- 4H-carborundum, (P_Si–Cl_C) defect complex, 4H, charge +1, S = 1/2, hexagonal C and Si sites, approx. Cs symmetry: r2SCAN on HSE06 geometries net spin on all the C atoms 0.27 electrons, net spin on all the Cl atoms 0.02 electrons, net spin on all the P atoms 0.00 electrons, net spin on all the Si atoms 0.71 electrons
- C in Fd-3m, Mg on C's site next to Si on C's site, charge +1, spin 1/2, about Cs symmetry: PBEsol on HSE06 geometries (remark: probably depends on the cell's size) net spin on all the C atoms 0.97 electrons, net spin on all the Mg atoms 0.02 electrons, net spin on all the Si atoms 0.01 electrons
- monoclinic hafnium(IV) oxide in P2_1/c, (Zr_Hf–C_O) defect complex, q = +1, S = 1/2, 3-fold coordinated O site with a mean Hf–O distance of 2.08 Å, approximate C1 symmetry: PBEsol on HSE06 geometries net spin on all the C atoms 0.65 electrons, net spin on all the Hf atoms 0.07 electrons, net spin on all the O atoms 0.25 electrons, net spin on all the Zr atoms 0.04 electrons
- baddeleyite (zirconium(IV) oxide), (Ti_Zr–C_O) defect complex, q = -1, S = 1/2, 4-fold coordinated O site with a mean Zr–O distance of 2.21 Å, approximate C1 symmetry: PBEsol on HSE06 geometries (remark: this charge is never the stable one) net spin on all the C atoms 0.64 electrons, net spin on all the O atoms 0.24 electrons, net spin on all the Ti atoms -0.01 electrons, net spin on all the Zr atoms 0.13 electrons
- beta-trisilicon tetranitride in P6_3/m, (Ge_Si–C_Si) defect complex, charge state +1, total spin 1/2, approximate point group C1: HSE net spin on all the C atoms 0.00 electrons, net spin on all the Ge atoms 0.00 electrons, net spin on all the N atoms 0.98 electrons, net spin on all the Si atoms 0.02 electrons
- germanium-I, (N_Ge–C_Ge) defect complex, spin-1/2 defect with charge 0, symmetry close to C3v, in the experimental host lattice: HSE net spin on all the C atoms 0.66 electrons, net spin on all the Ge atoms 0.33 electrons, net spin on all the N atoms 0.01 electrons
- α-quartz silicon(IV) oxide, (Li_i–C_Si) defect complex, charge state 0, total spin 1/2, approximate point group C1: PBEsol on HSE06 geometries net spin on all the C atoms 0.63 electrons, net spin on all the Li atoms 0.01 electrons, net spin on all the O atoms 0.33 electrons, net spin on all the Si atoms 0.03 electrons
- HfZrO4 in Pc, C on O's site next to Mg on Hf's site, polar orthorhombic phase, Hf and Zr in alternate (001) planes, charge +1, spin 1/2, on the O site with 2 Hf and 1 Zr at a mean 2.11 Å, about C1 symmetry: r2SCAN on HSE06 geometries (remark: this charge is never the stable one) net spin on all the C atoms 0.56 electrons, net spin on all the Hf atoms 0.06 electrons, net spin on all the Mg atoms 0.02 electrons, net spin on all the O atoms 0.29 electrons, net spin on all the Zr atoms 0.07 electrons
- A-lanthanum sesquioxide, C_O, q = 0, S = 1, O site with 6 La neighbors at an average of 2.73 Å, approximate C2h symmetry: DD-PBE0 on HSE06 geometries net spin on all the C atoms 1.61 electrons, net spin on all the La atoms 0.22 electrons, net spin on all the O atoms 0.17 electrons